First-principles data

LDA gives trigonal Ti2TaMoCo8 intermetallic (space group P3m1) an electronic density of states near the Fermi level (within about 0.4 eV) of 1.570 states/eV per atom, a DOS spin polarization near E_F of -4.07 % and a maximum spin magnetic moment on a single atom of 0.521 μB. MACE-MPA-0+D3(BJ) (machine-learned potential) gives monoclinic RuPtGeSi (space group P2_1) (biaxial ε_∥ = -1.5%, (010) plane) a mean atomic volume of 13.7 Å^3/atom. PET-MAD-S 1.6 (machine-learned potential) gives tetragonal BaZrO2Se (space group P4/mmm) (pressurized to 5 GPa) a wavenumber of the lowest-lying optical phonon at the Brillouin zone centre (negative if imaginary) of -109.9 cm^-1. GGA-PBEsol predicts that tetragonal ordered AlSb0.8As0.2 (space group I-4) has a reciprocal of the direction-averaged inverse hole effective mass of 0.188 mₑ, a Voigt–Reuss–Hill shear modulus of 30.68 GPa, a Young's modulus E in the Hill approximation of 78.01 GPa, a C11 of 91.65 GPa and a C12 of 36.21 GPa. PBE0@PBE predicts that monoclinic GaAl5N3P3 (space group Cm) has a calculated energy gap of 1.72 eV. GGA-PBEsol predicts that HfGeO4 (space group I41md) has a calculated smallest direct gap of 1.696 eV. GGA-PBE predicts that tetragonal calcium zirconate (space group P4mm) has a conduction-band effective mass of 0.70 mₑ. GGA-PBEsol gives Si2CN4 (space group Aea2) (+2.4% biaxial strain in the (001) plane) a strain energy of 19.43 meV per atom and an average in-plane stress (σ_xx + σ_yy)/2 (tensile > 0) of 9.607 GPa. LDA predicts that trigonal VPt2Se4Te2 (space group P-3m1) has a magnetic moment per atom of 0.16 Bohr magnetons per atom. RPBE predicts that monoclinic ordered TiSi0.5Ge0.5 (space group C2/m) (biaxial ε_∥ = +2.4%, (001) plane) has a wavenumber of the lowest-lying optical phonon at the Brillouin zone centre (negative if imaginary) of 80.92 cm^-1. LDA gives cubic NiFe2 intermetallic (space group Fm-3m) an electronic density of states near the Fermi level (within about 0.2 eV) of 1.127 states/eV per atom, a DOS spin polarization near E_F of -77.20 % and a maximum spin magnetic moment on a single atom of 2.562 μB. TPSS gives orthorhombic lanthanum cobalt oxide (La2CoO4) (space group Cmce) (relaxed from Cmc2_1) (remark: doubtful: it includes the strain energy of another functional's geometry) a ΔE relative to I4/mmm of -0.73 meV per atom.